DFT results

## BaSrZnAg (F-43m)
GGA-PBEsol results
formation enthalpy: -0.16 eV atom⁻¹

## K2BiO3F (I4mm)
GGA-PBEsol results
formation enthalpy: -1.55 eV atom⁻¹

## ordered Sc0.5In0.5N (I41/amd)
GGA-PBEsol results
formation enthalpy: -0.92 eV atom⁻¹

## Cu4Al (Cmmm)
HSE results
formation enthalpy: 0.10 eV atom⁻¹